| crystal | case | functional | remark | ¹⁷O NMR quadrupolar coupling parameter C_Q [MHz] |
|---|---|---|---|---|
| amorphous InGaZnO4 (a-InGaZnO4) | O atom (bonded to 2 Ga and 1 Zn; 2.74 Å from the defect) at interstitial H (charge -1; as a hydroxyl; nearest metals Ga at 2.2 Å, Ga at 2.5 Å, Ga at 2.7 Å, Zn at 2.8 Å and In at 3.0 Å) | HSE06 on r2SCAN geometries | such values missed their lab check; a learned potential made the glass; metals trap two of the electrons, and in HSE06 such forms are almost never as stable as charge +1; includes a lasting rearrangement of the glass | 5.36 |